Simulation summary

compound; system; theory; remark; transition-state energy referenced to the reactants at infinite separation [eV]; activation energy E_a referenced to the adsorbed state [eV]; shift of the transition-state energy by the inhibitor, inhibited less uninhibited surface, each at its best site [eV]
a-SiO2 with a surface OH coverage of 4.1 per nm²; "reaction O-H* + Hf(MeCp)2Me(OMe) → O-Hf(MeCp)2Me* + MeOH (Hf(MeCp)2Me(OMe) = methoxo(methyl)bis(methylcyclopentadienyl)hafnium) at a full inhibitor layer of butylphosphonic acid (bound by BuPO3H2 + OH* → PC4H10O3* + H2O; 3.4 per nm²), less one molecule per cell,, 1.45 nm² supercell"; ωB97M-V//r2SCAN+rVV10; "not checked against measurements; a spectator ligand has slipped on or left its metal; from a constrained structure, not a true saddle; one patch of a glass that a learned potential made; the slab has a lower form"; 0.36; 1.36; 1.27